| Crystal | Case | Functional | Remark | Longitudinal sound velocity v33^D [km/s] |
|---|---|---|---|---|
| wurtzite ZnS with 33.3% Ca on the cation sublattice | zero external stress, random alloy modelled by one Zn32Ca16S48 SQS | PBEsol | not checked against measurements | 4.15 |
| Zr-doped wurtzite ZnO with Zr on 2.08% of cation sites and charge-compensating vacancies on 2.08% of cation sites | zero external stress, random alloy modelled by one Zn46ZrO48 SQS | HSE06 | not checked against measurements | 6.07 |
| Zn-Ge co-doped wurtzite GaN with 12.5% Zn and 12.5% Ge on the cation sites | zero external stress, random alloy modelled by one Ga36Zn6Ge6N48 SQS | r2SCAN+rVV10 | not checked against measurements | 7.97 |
| wurtzite ZnS with 41.7% Cd on the cation sublattice | zero external stress, random alloy modelled by one Zn28Cd20S48 SQS | LDA | not checked against measurements | 5.36 |
| Sr-Ge co-doped wurtzite AlN with 25% Sr and 25% Ge on the cation sites | zero external stress, random alloy modelled by one Al24Sr12Ge12N48 SQS | r2SCAN+rVV10 | - | 7.60 |
| hexagonal wurtzite GaN with 4.17% anion-site As doping | no external stress, supercell composition Ga48N46As2 | LDA | not checked against measurements | 7.93 |